Relaxed structures from a DFT study of Bi on P's site in InAl3P4 (P-43m)

They can include metastable forms and reference structures, such as a clean host or a free molecule. Learned potentials proposed many of the starting structures, and made any amorphous part.

A periodic cell (Al18BiIn6P23), relaxed in r2SCAN with forces of up to 0.17 eV/Å left:
48
Lattice="-5.5794 -5.5794 5.5794 -5.5794 5.5794 5.5794 -5.5794 0 -11.1589" pbc="T T T"
P -7.089 1.454 -7.008
Al -8.232 -2.635 -5.744
In -11.151 0.001 -5.575
In -5.548 0.044 -5.605
Al -8.392 2.788 -5.56
Bi -9.704 -4.128 -4.126
P -6.992 -1.406 -4.139
P -9.696 1.448 -4.123
Al -5.583 -2.783 -2.789
Al -8.364 0.003 -2.791
Al -2.795 -0.016 -2.817
Al -5.544 2.75 -2.789
Al -11.135 2.785 -2.818
Al -11.316 -2.635 -2.653
P -4.117 -1.465 -1.465
P -7.029 1.448 -1.455
P -12.567 1.452 -1.497
P -6.998 -4.128 -1.418
P -9.71 -1.405 -1.415
P -9.705 4.058 -1.397
Al -8.365 -2.779 -0.004
In -11.157 0.045 0.046
In -5.576 -0.02 -0.019
Al -8.363 2.744 0.034
P -9.671 -4.125 1.441
P -7.04 -1.444 1.45
P -4.129 1.461 1.404
P -12.557 -1.512 1.451
P -9.693 1.455 1.508
P -7.029 4.101 1.456
Al -2.795 0.038 2.731
Al -5.593 -2.775 2.781
Al -8.362 -0.01 2.809
Al -5.573 2.757 2.767
Al -13.805 -0.168 2.938
P -7.077 -4.112 4.073
P -9.705 -1.459 4.121
P -4.131 -1.391 4.056
P -7.029 1.451 4.127
P -4.112 4.077 4.075
In -5.7 5.457 5.441
Al -8.37 -2.783 5.564
In -11.138 -0.016 5.609
Al -8.386 2.767 5.576
P -7.093 -1.397 7.024
P -9.725 1.473 7.046
P -7.071 4.085 7.035
Al -8.404 0.037 8.373

A periodic cell (Al18BiIn6P23, charge +2), relaxed in r2SCAN:
48
Lattice="-5.5794 -5.5794 5.5794 -5.5794 5.5794 5.5794 -5.5794 0 -11.1589" pbc="T T T"
P -7.081 -1.48 -9.655
P -7.092 1.447 -7
Al -8.196 -2.581 -5.799
In -5.518 0.06 -5.6
Al -8.384 2.765 -5.549
P -6.997 -1.381 -4.152
P -9.712 1.455 -4.135
Bi -9.574 -4.025 -3.997
Al -5.579 -2.764 -2.827
Al -8.369 0.025 -2.808
Al -2.797 -0.013 -2.802
Al -5.537 2.738 -2.78
Al -11.133 2.764 -2.808
Al -11.418 -2.601 -2.652
P -7.107 -4.099 -1.531
P -15.237 -1.451 -1.467
P -9.719 -1.42 -1.466
P -4.137 -1.448 -1.463
P -12.592 1.453 -1.515
P -7.036 1.455 -1.454
P -9.725 4.027 -1.379
Al -8.392 -2.764 -0.008
In -11.171 0.043 0.017
In -5.586 0.005 -0.008
Al -8.361 2.734 0.051
P -12.524 -1.55 1.417
P -7.056 -1.431 1.434
P -4.138 1.48 1.427
P -9.657 -4.115 1.452
P -9.715 1.442 1.484
P -7.04 4.132 1.454
Al -5.601 -2.747 2.753
Al -8.377 0.002 2.795
Al -2.823 0.057 2.758
Al -5.595 2.788 2.773
Al -13.8 -0.341 2.923
P -7.054 -4.059 4.122
P -9.717 -1.442 4.107
P -4.157 -1.387 4.057
P -7.045 1.473 4.12
In -5.845 5.327 5.351
Al -8.418 -2.746 5.586
In -11.185 -0.012 5.552
In -5.586 0.027 5.568
Al -8.406 2.779 5.563
P -7.118 -1.364 7.002
P -9.78 1.482 7.005
Al -8.423 0.073 8.332

A periodic cell (Al18BiIn6P23, charge +2, atomic moments summing to 1.3 μB), relaxed in r2SCAN:
48
Lattice="-5.5794 -5.5794 5.5794 -5.5794 5.5794 5.5794 -5.5794 0 -11.1589" pbc="T T T"
P -7.068 -1.475 -9.669
P -7.115 1.427 -6.969
Al -8.13 -2.614 -5.83
In -5.541 0.036 -5.586
Al -8.405 2.778 -5.541
Bi -9.654 -4.039 -4.064
P -7.004 -1.433 -4.125
P -9.703 1.438 -4.13
Al -8.374 0.006 -2.797
Al -2.793 -0.019 -2.807
Al -5.545 2.741 -2.778
Al -11.116 2.777 -2.834
Al -11.426 -2.621 -2.595
P -15.249 -1.465 -1.478
P -4.114 -1.451 -1.458
P -12.537 1.429 -1.529
P -7.035 1.443 -1.461
P -7.018 -4.095 -1.447
P -9.708 -1.447 -1.448
P -9.712 4.077 -1.417
Al -8.38 -2.779 0.015
In -11.134 0.033 0.028
In -5.581 -0.01 -0.011
Al -8.345 2.747 0.029
P -12.541 -1.519 1.425
P -7.047 -1.438 1.445
P -4.138 1.464 1.43
P -9.676 -4.132 1.455
P -9.688 1.451 1.479
P -7.031 4.12 1.455
Al -5.6 -2.771 2.758
Al -8.361 0 2.799
Al -2.823 0.036 2.758
Al -11.123 2.8 2.78
Al -5.587 2.774 2.777
Al -13.685 -0.267 3.008
P -7.075 -4.08 4.09
P -9.707 -1.453 4.108
P -4.149 -1.428 4.081
P -7.031 1.457 4.127
In -5.791 5.399 5.378
Al -8.408 -2.776 5.576
In -11.131 -0.031 5.6
In -5.582 0.009 5.579
Al -8.379 2.78 5.563
P -7.101 -1.404 7.009
P -9.729 1.487 7.025
Al -8.405 0.046 8.342

A periodic cell (Al18BiIn6P23, charge +4), relaxed in r2SCAN with forces of up to 0.14 eV/Å left:
48
Lattice="-5.5794 -5.5794 5.5794 -5.5794 5.5794 5.5794 -5.5794 0 -11.1589" pbc="T T T"
P -7.08 -1.469 -9.648
P -7.179 1.394 -6.926
Al -8.131 -2.54 -5.722
In -5.448 0.123 -5.623
Al -8.494 2.753 -5.529
P -6.874 -1.316 -4.182
P -9.761 1.432 -4.106
Bi -9.341 -3.73 -3.492
Al -8.292 0.065 -2.884
Al -2.775 -0.013 -2.804
Al -5.511 2.716 -2.815
Al -11.17 2.761 -2.81
Al -11.712 -2.499 -2.447
P -7.166 -4.07 -1.691
P -9.637 -1.548 -1.64
P -4.105 -1.468 -1.491
P -15.27 -1.44 -1.464
P -12.638 1.445 -1.505
P -7.006 1.453 -1.48
P -9.746 4.006 -1.372
Al -8.338 -2.77 0.012
In -5.546 -0.002 -0.043
In -11.218 0.053 -0.012
Al -8.344 2.697 0.023
P -9.604 -4.1 1.439
P -12.54 -1.574 1.362
P -7.008 -1.433 1.405
P -9.671 1.364 1.424
P -4.145 1.463 1.44
P -7.062 4.109 1.437
Al -11.075 2.824 2.668
Al -5.605 -2.765 2.765
Al -8.328 -0.027 2.779
Al -2.864 0.011 2.768
Al -5.597 2.772 2.772
Al -13.539 -0.599 3.181
P -7.061 -4.065 4.114
P -9.701 -1.462 4.066
P -4.156 -1.454 4.11
P -7.043 1.455 4.11
In -5.852 5.362 5.37
In -5.583 0.02 5.548
Al -8.373 2.784 5.544
Al -8.433 -2.791 5.582
In -11.085 -0.118 5.63
P -7.129 -1.376 6.981
P -9.771 1.509 6.983
Al -8.468 0.068 8.326

A periodic cell (Al18BiIn6P23, charge +4, atomic moments summing to 1.2 μB), relaxed in r2SCAN:
48
Lattice="-5.5794 -5.5794 5.5794 -5.5794 5.5794 5.5794 -5.5794 0 -11.1589" pbc="T T T"
P -7.064 -1.474 -9.662
P -7.084 1.415 -7.007
Al -8.079 -2.477 -5.912
In -5.499 0.078 -5.606
Al -8.408 2.751 -5.567
P -6.999 -1.4 -4.12
P -9.712 1.441 -4.142
Bi -9.264 -3.883 -3.684
Al -2.774 -0.028 -2.769
Al -8.366 0.063 -2.797
Al -5.518 2.709 -2.771
Al -11.14 2.752 -2.844
Al -11.499 -2.484 -2.51
P -7.202 -4.075 -1.631
P -15.232 -1.459 -1.477
P -4.129 -1.454 -1.454
P -12.6 1.43 -1.524
P -9.693 -1.407 -1.44
P -7.025 1.454 -1.449
P -9.763 3.991 -1.361
Al -8.405 -2.772 0.039
In -5.58 -0.007 -0.004
In -11.192 0.076 0.045
Al -8.343 2.712 0.061
P -12.506 -1.587 1.387
P -7.039 -1.456 1.432
P -4.144 1.474 1.429
P -9.648 -4.152 1.478
P -9.685 1.417 1.488
P -7.051 4.125 1.455
Al -2.83 0.041 2.731
Al -11.101 2.808 2.747
Al -5.603 -2.778 2.755
Al -8.339 -0.022 2.797
Al -5.586 2.778 2.775
Al -13.619 -0.57 3.108
P -7.037 -4.078 4.129
P -9.694 -1.465 4.087
P -4.168 -1.405 4.066
P -7.037 1.463 4.111
In -5.787 5.354 5.375
Al -8.375 2.784 5.543
Al -8.407 -2.784 5.586
In -11.104 -0.098 5.612
In -5.589 0.033 5.561
P -7.093 -1.387 6.991
P -9.76 1.499 6.985
Al -8.441 0.051 8.311

A periodic cell (Al18BiIn6P23, charge +1, atomic moments summing to 0.7 μB), relaxed in r2SCAN with forces of up to 0.15 eV/Å left:
48
Lattice="-5.5794 -5.5794 5.5794 -5.5794 5.5794 5.5794 -5.5794 0 -11.1589" pbc="T T T"
P -7.066 -1.485 -9.669
P -7.088 1.442 -6.988
Al -8.21 -2.619 -5.788
In -11.15 0.007 -5.58
In -5.531 0.03 -5.591
Al -8.382 2.774 -5.542
Bi -9.645 -4.075 -4.076
P -7 -1.42 -4.138
P -9.701 1.446 -4.124
Al -8.363 0.006 -2.798
Al -2.792 -0.019 -2.809
Al -5.54 2.743 -2.781
Al -11.119 2.775 -2.804
Al -11.386 -2.627 -2.651
P -15.244 -1.475 -1.476
P -4.121 -1.458 -1.46
P -9.707 -1.438 -1.452
P -12.56 1.444 -1.503
P -7.029 1.444 -1.454
P -7.018 -4.124 -1.443
P -9.695 4.048 -1.391
Al -8.37 -2.787 -0.003
In -11.148 0.023 0.032
In -5.577 -0.01 -0.01
Al -8.35 2.741 0.044
P -9.668 -4.128 1.449
P -12.542 -1.527 1.445
P -7.047 -1.441 1.442
P -4.13 1.471 1.419
P -9.695 1.441 1.489
P -7.021 4.118 1.46
Al -5.591 -2.761 2.764
Al -8.362 -0.005 2.804
Al -2.807 0.051 2.75
Al -11.15 2.789 2.781
Al -5.579 2.773 2.777
Al -13.785 -0.226 2.942
P -7.066 -4.083 4.093
P -9.704 -1.454 4.115
P -4.136 -1.392 4.054
P -7.028 1.458 4.13
In -5.786 5.388 5.386
Al -8.393 -2.765 5.575
In -11.141 -0.013 5.59
Al -8.386 2.774 5.573
P -7.107 -1.381 7.015
P -9.736 1.478 7.035
Al -8.402 0.057 8.357

A periodic cell (Al18BiIn6P23, charge +3, atomic moments summing to 0.6 μB), relaxed in r2SCAN:
48
Lattice="-5.5794 -5.5794 5.5794 -5.5794 5.5794 5.5794 -5.5794 0 -11.1589" pbc="T T T"
P -7.078 -1.464 -9.654
P -7.135 1.429 -6.97
Al -8.137 -2.584 -5.843
In -5.527 0.065 -5.599
Al -8.421 2.773 -5.54
P -6.997 -1.402 -4.148
P -9.723 1.443 -4.137
Bi -9.521 -3.95 -3.925
Al -8.371 0.027 -2.821
Al -2.804 -0.012 -2.804
Al -5.547 2.736 -2.782
Al -11.127 2.773 -2.833
Al -11.493 -2.604 -2.595
P -7.097 -4.076 -1.53
P -9.71 -1.454 -1.494
P -15.245 -1.434 -1.463
P -4.133 -1.445 -1.464
P -12.568 1.438 -1.546
P -7.044 1.451 -1.464
P -9.735 4.049 -1.393
Al -8.397 -2.765 0.011
In -11.167 0.042 0.005
In -5.589 0.006 -0.012
Al -8.353 2.736 0.038
P -12.536 -1.537 1.402
P -7.058 -1.43 1.431
P -4.149 1.482 1.432
P -7.05 4.136 1.448
P -9.672 -4.119 1.453
P -9.704 1.435 1.464
Al -5.613 -2.751 2.749
Al -11.128 2.814 2.744
Al -8.369 0.005 2.791
Al -2.844 0.047 2.758
Al -5.604 2.792 2.774
Al -13.69 -0.375 3.025
P -7.075 -4.054 4.104
P -9.721 -1.444 4.092
P -4.163 -1.417 4.073
P -7.045 1.471 4.12
In -5.862 5.356 5.34
Al -8.433 -2.756 5.577
In -11.153 -0.036 5.577
In -5.593 0.021 5.563
Al -8.393 2.789 5.555
P -7.119 -1.384 6.994
P -9.768 1.502 7.002
Al -8.43 0.066 8.319

A periodic cell (Al18BiIn6P23, charge +3, atomic moments summing to 1.9 μB), relaxed in r2SCAN:
48
Lattice="-5.5794 -5.5794 5.5794 -5.5794 5.5794 5.5794 -5.5794 0 -11.1589" pbc="T T T"
P -7.111 1.425 -6.997
Al -8.128 -2.509 -5.905
In -5.543 0.042 -5.599
Al -8.425 2.781 -5.558
P -7.034 -1.442 -4.117
P -9.723 1.447 -4.138
Bi -9.603 -4.012 -4.006
Al -8.384 0.037 -2.805
Al -2.799 -0.024 -2.801
Al -5.554 2.742 -2.778
Al -11.14 2.785 -2.845
Al -11.497 -2.511 -2.543
P -4.132 -1.452 -1.469
P -9.697 -1.445 -1.457
P -12.582 1.434 -1.522
P -7.044 1.451 -1.467
P -7.027 -4.103 -1.449
P -9.737 4.059 -1.41
Al -8.387 -2.797 0.022
In -11.173 0.046 0.033
In -5.597 -0.012 -0.024
Al -8.347 2.748 0.027
P -12.562 -1.523 1.418
P -7.06 -1.441 1.429
P -4.162 1.48 1.414
P -7.048 4.129 1.447
P -9.692 -4.141 1.462
P -1.496 -1.46 1.476
P -9.688 1.441 1.465
Al -5.62 -2.77 2.743
Al -2.841 0.052 2.721
Al -8.366 -0.013 2.791
Al -11.128 2.782 2.772
Al -5.609 2.782 2.767
Al -13.68 -0.307 3.048
P -4.183 -1.392 4.05
P -7.077 -4.079 4.088
P -9.718 -1.45 4.095
P -7.052 1.464 4.109
In -5.767 5.429 5.39
Al -8.385 2.791 5.545
Al -8.425 -2.78 5.559
In -11.124 -0.041 5.607
In -5.602 0.036 5.563
P -7.117 -1.388 6.985
P -9.74 1.505 7.011
Al -8.439 0.056 8.327
P -9.682 -1.462 9.668

A periodic cell (Al36BiIn12P47), relaxed in r2SCAN:
96
Lattice="5.5794 11.1589 5.5794 5.5794 5.5794 -11.1589 -5.5794 11.1589 -5.5794" pbc="T T T"
Bi 1.452 18.195 -15.283
Al 2.925 16.567 -13.812
P 4.117 12.607 -12.619
P 1.445 15.225 -12.567
P 4.144 18.194 -12.593
In 0 11.172 -11.168
In 5.582 11.156 -11.154
In 0.002 16.76 -11.177
Al 2.78 19.529 -11.158
Al 2.798 13.917 -11.139
In 5.597 16.75 -11.139
P 4.06 9.754 -9.711
P 1.457 12.617 -9.707
P 7.034 12.616 -9.702
P -1.451 15.292 -9.726
P 4.126 15.283 -9.71
P 1.455 18.198 -9.704
P 4.119 20.867 -9.711
Al 2.748 11.177 -8.359
Al 5.572 13.947 -8.371
Al 0.02 13.962 -8.413
Al 2.789 16.734 -8.377
Al 5.574 19.53 -8.378
Al 2.781 22.312 -8.372
Al 5.574 25.097 -8.377
Al 5.409 8.514 -8.23
P -1.419 12.621 -7.108
P 4.116 18.2 -7.051
P 4.049 7.042 -6.996
P 1.432 9.711 -7.029
P 7.014 9.748 -6.992
P 4.107 12.622 -7.041
P 1.455 15.282 -7.048
P 7.025 15.279 -7.037
P 1.447 20.863 -7.037
P 7.024 20.864 -7.04
P 4.11 23.775 -7.045
Al -2.654 14.093 -5.748
In -0.009 5.593 -5.58
Al 2.743 8.382 -5.557
In -0.02 11.181 -5.576
Al 8.338 13.926 -5.577
Al 2.782 13.953 -5.582
In 5.572 16.746 -5.588
In 0.033 16.775 -5.602
Al 2.796 19.536 -5.59
Al 8.351 19.526 -5.583
In 5.556 11.195 -5.545
P 1.449 7.038 -4.12
P -1.409 9.647 -4.134
P 4.109 9.703 -4.123
P 1.453 12.619 -4.123
P 7.019 12.62 -4.099
P 9.658 15.242 -4.122
P -1.415 15.328 -4.145
P 4.122 15.284 -4.132
P 1.479 18.2 -4.139
P 7.027 18.197 -4.124
P 4.129 20.869 -4.139
Al 2.798 5.598 -2.83
Al 0.017 8.339 -2.779
Al 5.574 8.374 -2.795
Al 2.779 11.155 -2.789
Al -0.002 13.95 -2.797
Al 5.568 13.957 -2.783
Al 2.786 16.732 -2.798
Al 8.35 16.733 -2.796
Al 0 19.505 -2.821
Al 5.571 19.532 -2.794
Al 2.782 22.313 -2.808
P 1.446 4.175 -1.518
P 4.116 7.043 -1.471
P 1.448 9.703 -1.452
P 4.107 12.62 -1.463
P 1.448 15.287 -1.46
P 7.019 15.288 -1.45
P -1.471 18.2 -1.469
P 4.112 18.196 -1.469
P 1.457 20.821 -1.501
Al 2.785 8.367 -0.005
In 5.57 11.166 -0.007
Al 2.78 13.951 -0.004
Al 8.364 13.952 -0.007
In -0.012 16.746 -0.011
Al 2.781 19.517 -0.004
P 4.121 9.7 1.445
P 7.034 12.617 1.448
P 4.119 15.286 1.444
P 1.459 12.623 1.459
P 1.452 18.189 1.453
Al 2.782 5.575 2.783
Al 2.77 11.152 2.771
Al 5.574 13.946 2.773
Al 2.785 16.731 2.786
P 4.075 12.628 4.076
In 5.44 11.031 5.441

A periodic cell (Al36BiIn12P47, charge +2), relaxed in r2SCAN:
96
Lattice="5.5794 11.1589 5.5794 5.5794 5.5794 -11.1589 -5.5794 11.1589 -5.5794" pbc="T T T"
Al 0.026 13.906 -13.933
P 1.453 15.205 -12.539
In 0.002 11.166 -11.163
Al -2.778 13.959 -11.166
In 0.019 16.756 -11.159
Al 2.782 19.51 -11.157
Al 2.821 13.904 -11.117
P 4.049 9.774 -9.727
P 1.456 12.612 -9.705
P -1.44 15.291 -9.715
P 4.14 15.287 -9.695
P 1.464 18.198 -9.696
P 4.12 20.859 -9.718
Al -0.008 8.383 -8.36
Al -2.774 11.178 -8.404
Al 0.046 13.977 -8.408
Al 5.587 13.958 -8.364
Al 2.803 16.741 -8.37
Al 0.011 19.535 -8.368
Al 5.571 19.532 -8.374
Al 2.795 22.302 -8.368
Al 2.749 11.191 -8.349
Al 5.305 8.503 -8.234
P 7.025 9.687 -7.054
P -1.382 12.608 -7.115
P 9.671 18.244 -7.066
P 4.039 7.016 -6.966
P 1.449 9.71 -7.024
P 4.125 12.626 -7.038
P 1.475 15.293 -7.035
P 7.04 15.293 -7.02
P 4.121 18.204 -7.042
P 1.456 20.867 -7.033
P 7.022 20.866 -7.041
P 4.118 23.769 -7.041
Al -2.632 14.103 -5.829
In 10.935 16.564 -5.776
Al -2.772 8.329 -5.55
In 0.006 11.181 -5.567
In 5.563 11.179 -5.569
Al 8.35 13.928 -5.588
Al 2.797 13.958 -5.574
In 0.036 16.78 -5.596
In 5.569 16.754 -5.582
Al 2.8 19.541 -5.589
Al 8.323 19.539 -5.57
Al 2.748 8.39 -5.54
P 1.455 7.026 -4.124
P -1.372 9.628 -4.132
P 4.129 9.705 -4.118
P 1.471 12.618 -4.122
P 7.042 12.61 -4.111
P -1.434 15.299 -4.141
P 4.131 15.288 -4.128
P 9.694 15.262 -4.071
P 1.484 18.209 -4.108
P 7.021 18.2 -4.112
P 4.127 20.865 -4.13
Bi -4.032 12.667 -4.048
Al -2.774 5.562 -2.777
Al 2.814 5.607 -2.829
Al 0.047 8.324 -2.762
Al 2.797 11.158 -2.785
Al 0.011 13.937 -2.804
Al 5.567 13.95 -2.787
Al 2.797 16.726 -2.785
Al 8.325 16.745 -2.776
Al -0.006 19.517 -2.798
Al -2.615 10.909 -2.619
P 1.442 4.191 -1.524
P 4.13 7.047 -1.461
P 4.119 12.618 -1.459
P 1.45 15.279 -1.461
P 7.024 15.273 -1.456
P -1.457 18.186 -1.457
P 4.122 18.191 -1.46
P -1.445 7.027 -1.448
P 1.473 9.703 -1.445
P -1.426 12.61 -1.435
P 1.512 20.862 -1.445
In 0.017 5.594 0.012
Al 2.805 8.376 0.003
In 0.035 11.155 0.025
In 5.584 11.172 -0.011
Al 2.791 13.95 -0.009
In 0 16.729 -0.004
In 5.576 16.74 -0.001
P 7.046 12.623 1.443
P 4.122 15.283 1.445
P 1.468 7.051 1.463
P 4.144 9.714 1.46
P 1.469 12.635 1.467
P 1.466 18.166 1.464
Al 2.78 5.581 2.768
Al 2.768 11.148 2.766
Al 5.593 13.96 2.752

A periodic cell (Al36BiIn12P47, charge +1, atomic moments summing to 0.6 μB), relaxed in r2SCAN:
96
Lattice="5.5794 11.1589 5.5794 5.5794 5.5794 -11.1589 -5.5794 11.1589 -5.5794" pbc="T T T"
Al 2.791 11.154 -13.942
Al 0.014 13.93 -13.935
Al 2.945 16.527 -13.79
P 4.122 12.613 -12.612
P 4.117 23.783 -12.618
P 1.446 15.225 -12.542
In -0.009 11.174 -11.161
In 0.007 16.764 -11.152
Al 2.78 19.518 -11.153
Al 2.812 13.917 -11.121
P 4.057 9.776 -9.715
P 1.458 12.617 -9.705
P -1.446 15.295 -9.718
P 4.14 15.286 -9.698
P 1.462 18.199 -9.689
P 7.042 18.216 -9.692
P 4.117 20.866 -9.714
P 7.035 23.768 -9.697
Al -0.005 8.38 -8.36
Al 0.036 13.977 -8.413
Al 5.581 13.952 -8.357
Al 2.801 16.737 -8.367
Al 8.349 16.74 -8.386
Al 5.569 19.537 -8.371
Al 2.79 22.31 -8.362
Al 2.745 11.189 -8.346
Al 5.346 8.509 -8.227
P -1.392 12.616 -7.115
P 9.662 18.247 -7.071
P 4.037 7.034 -6.968
P 1.437 9.715 -7.023
P 7.019 9.715 -7.024
P 4.117 12.622 -7.031
P 1.46 15.294 -7.035
P 7.035 15.294 -7.027
P 4.122 18.203 -7.041
P 1.452 20.865 -7.031
P 7.017 20.875 -7.038
P 4.111 23.783 -7.042
Al -2.645 14.094 -5.8
In 10.965 16.589 -5.76
Al 2.794 2.8 -5.577
In -0.009 5.592 -5.583
Al -2.783 8.352 -5.559
In 0.004 11.186 -5.568
In 5.569 11.191 -5.553
Al 8.346 13.938 -5.577
Al 2.79 13.959 -5.577
In 5.57 16.749 -5.577
In 0.03 16.776 -5.588
Al 2.797 19.538 -5.586
Al 8.332 19.549 -5.57
Al 2.74 8.396 -5.539
P 1.45 7.035 -4.118
P -1.386 9.646 -4.131
P 4.123 9.713 -4.12
Bi -4.081 12.64 -4.082
P 1.47 12.621 -4.115
P 7.039 12.624 -4.096
P -1.437 15.302 -4.138
P 4.124 15.285 -4.125
P 9.676 15.267 -4.083
P 1.482 18.209 -4.113
P 7.026 18.205 -4.119
P 4.13 20.861 -4.131
Al 0.006 2.811 -2.819
Al 2.811 5.61 -2.83
Al 0.033 8.336 -2.765
Al 5.581 8.379 -2.788
Al 2.79 11.155 -2.778
Al 0.007 13.94 -2.796
Al 5.568 13.958 -2.779
Al 2.795 16.732 -2.785
Al 8.327 16.749 -2.774
Al -0.001 19.521 -2.805
Al 2.802 22.332 -2.824
P 1.445 4.196 -1.518
P 4.128 7.044 -1.461
P 4.114 12.622 -1.456
P 1.446 15.286 -1.459
P 4.113 18.204 -1.461
P 1.492 20.853 -1.471
P 1.46 9.704 -1.439
P -1.434 12.611 -1.433
P 7.023 15.279 -1.445
In 0.011 5.601 0.013
Al 2.802 8.372 0.004
In 0.029 11.164 0.028
In 5.579 11.171 -0.006
Al 2.785 13.954 -0.006
In -0.004 16.741 -0.004
P 4.115 15.293 1.445
P 1.466 7.05 1.468
P 4.13 9.715 1.46
P 7.035 12.625 1.453
Al 2.783 5.583 2.783

A periodic cell (Al18BiIn6P23, charge +2), relaxed in HSE06 with forces of up to 0.10 eV/Å left:
48
Lattice="-5.5794 -5.5794 5.5794 -5.5794 5.5794 5.5794 -5.5794 0 -11.1589" pbc="T T T"
P -7.085 -1.48 -9.639
P -7.1 1.444 -6.991
Al -8.194 -2.586 -5.812
In -5.522 0.063 -5.589
Al -8.389 2.762 -5.536
P -7.001 -1.398 -4.152
P -9.715 1.439 -4.132
Bi -9.543 -3.989 -3.961
Al -5.577 -2.771 -2.822
Al -8.364 0.022 -2.806
Al -2.793 -0.01 -2.799
Al -5.542 2.737 -2.778
Al -11.123 2.763 -2.809
Al -11.435 -2.603 -2.649
P -7.102 -4.103 -1.53
P -15.222 -1.452 -1.47
P -9.717 -1.434 -1.478
P -4.134 -1.449 -1.466
P -12.581 1.448 -1.52
P -7.037 1.452 -1.453
P -9.731 4.032 -1.369
Al -8.388 -2.77 -0.013
In -11.157 0.044 0.014
In -5.588 -0.001 -0.012
Al -8.358 2.735 0.049
P -12.518 -1.544 1.412
P -7.061 -1.434 1.432
P -4.148 1.487 1.421
P -9.653 -4.109 1.457
P -9.707 1.445 1.488
P -7.04 4.133 1.455
Al -5.598 -2.744 2.746
Al -8.373 0.002 2.799
Al -2.834 0.068 2.756
Al -5.596 2.791 2.774
Al -13.795 -0.343 2.932
P -7.052 -4.047 4.119
P -9.72 -1.442 4.106
P -4.157 -1.386 4.055
P -7.047 1.478 4.119
In -5.876 5.296 5.318
In -11.19 -0.012 5.547
Al -8.421 -2.743 5.585
In -5.59 0.028 5.561
Al -8.405 2.782 5.562
P -7.121 -1.358 7
P -9.783 1.483 6.996
Al -8.424 0.084 8.326

A periodic cell (Al18BiIn6P23), relaxed in HSE06 with forces of up to 0.29 eV/Å left:
48
Lattice="-5.5794 -5.5794 5.5794 -5.5794 5.5794 5.5794 -5.5794 0 -11.1589" pbc="T T T"
P -7.076 1.457 -7.008
Al -8.239 -2.641 -5.728
In -11.147 -0.001 -5.577
In -5.546 0.033 -5.603
Al -8.39 2.785 -5.564
Bi -9.689 -4.11 -4.114
P -6.99 -1.408 -4.132
P -9.702 1.454 -4.126
Al -5.577 -2.789 -2.789
Al -8.37 0.006 -2.795
Al -2.798 -0.011 -2.819
Al -11.14 2.786 -2.815
Al -5.548 2.756 -2.79
Al -11.304 -2.642 -2.666
P -4.12 -1.46 -1.464
P -7.032 1.447 -1.459
P -12.571 1.455 -1.487
P -6.999 -4.127 -1.416
P -9.708 -1.408 -1.416
P -9.698 4.064 -1.408
Al -8.367 -2.782 0.001
In -11.158 0.036 0.044
In -5.577 -0.014 -0.019
Al -8.362 2.749 0.031
P -9.682 -4.128 1.439
P -7.038 -1.44 1.449
P -4.126 1.456 1.409
P -12.566 -1.508 1.455
P -9.695 1.451 1.495
P -7.028 4.106 1.456
Al -2.792 0.036 2.74
Al -5.592 -2.778 2.778
Al -8.365 -0.007 2.805
Al -5.574 2.756 2.767
Al -13.814 -0.15 2.925
P -7.073 -4.117 4.076
P -9.702 -1.458 4.124
P -4.127 -1.399 4.061
P -7.03 1.448 4.129
P -4.117 4.081 4.079
In -5.705 5.452 5.441
Al -8.369 -2.786 5.567
In -11.139 -0.014 5.605
Al -8.39 2.766 5.576
P -7.087 -1.398 7.024
P -9.724 1.464 7.045
P -7.073 4.086 7.031
Al -8.399 0.035 8.374

A periodic cell (Al18BiIn6P23, charge +1, net moment 1 μB), relaxed in HSE06:
48
Lattice="-5.5794 -5.5794 5.5794 -5.5794 5.5794 5.5794 -5.5794 0 -11.1589" pbc="T T T"
P -7.066 -1.478 -9.662
P -7.095 1.446 -6.983
Al -8.216 -2.629 -5.794
In -5.534 0.034 -5.59
Al -8.387 2.778 -5.535
Bi -9.647 -4.077 -4.076
P -7.004 -1.427 -4.147
P -9.701 1.436 -4.126
Al -8.363 -0.001 -2.8
Al -2.795 -0.012 -2.81
Al -5.541 2.744 -2.78
Al -11.111 2.778 -2.811
Al -11.391 -2.637 -2.659
P -15.24 -1.469 -1.477
P -4.119 -1.46 -1.464
P -9.714 -1.445 -1.457
P -12.55 1.446 -1.508
P -7.031 1.44 -1.458
P -7.016 -4.13 -1.449
P -9.699 4.054 -1.389
Al -8.366 -2.789 -0.011
In -11.14 0.028 0.03
In -5.577 -0.012 -0.016
Al -8.349 2.741 0.039
P -9.668 -4.121 1.447
P -12.535 -1.523 1.44
P -7.046 -1.443 1.438
P -4.137 1.474 1.418
P -9.689 1.446 1.493
P -7.026 4.116 1.463
Al -5.591 -2.761 2.76
Al -8.358 -0.006 2.803
Al -2.813 0.058 2.752
Al -11.153 2.79 2.779
Al -5.581 2.775 2.78
Al -13.788 -0.224 2.935
P -7.067 -4.078 4.091
P -9.706 -1.451 4.117
P -4.14 -1.39 4.053
P -7.033 1.462 4.13
In -5.792 5.386 5.378
Al -8.396 -2.765 5.575
In -11.147 -0.014 5.592
In -5.576 0.008 5.574
Al -8.384 2.779 5.575
P -7.108 -1.379 7.013
P -9.736 1.479 7.03
Al -8.4 0.065 8.356
